DFT (r2SCAN) predicts that ZnAu2Sc3 (space group P4/mmm) has a reflectivity (450 nm) of 35 %, a reflectivity (550 nm) of 38 %, a reflectivity (633 nm) of 47 % and a reflectivity (650 nm) of 48 %.
DFT (r2SCAN) gives Zn3RuLa (space group P2_1/m) a real dielectric function ε1(633 nm) of 2.3 and an imaginary dielectric function ε2(633 nm) of 22.
DFT (r2SCAN) gives FeTa3B7 (space group Cmcm) a N(EF) including spin-orbit coupling of 0.23 per eV per atom and an atomization energy per atom with SOC of 7.01 eV/atom.
r²SCAN + SOC predicts that LiPbWF8 (space group I-4) has a total spin magnetisation (μ₀M_spin) of 0.08 T.
DFT (r2SCAN) predicts that PaNiAs (space group P-6m2) has a L* of 77, a color coordinate a* of 1, a CIE 1976 b* coordinate of 2 and a chroma C* of 2.
hybrid DFT (HSE06) gives Ga3BN4 (space group Cm) a computed Eg^dir of 3.64 eV and a computed band gap with SOC of 3.64 eV.
DFT (r2SCAN) gives Ir12Rh3Co (space group P4/mmm) a N(EF) including spin-orbit coupling of 0.88 per eV per atom and an atomization energy per atom with SOC of 6.08 eV/atom.
DFT (r2SCAN) gives Lu5Ru2O12 (space group C2/m) an elastic constant C44 of 66.4 GPa, an elastic constant C55 of 85.5 GPa, an elastic constant C66 of 65.9 GPa, an elastic constant C15 of 7.3 GPa, an elastic constant C25 of 1.4 GPa and an elastic constant C35 of -12.6 GPa.